First-principles data

Calculations on PdRu3Sc4 (I4/mmm, tetragonal) with GAM yield a mean density of states in a window of roughly ±0.4 eV centred on E_F of 0.686 states/eV per atom.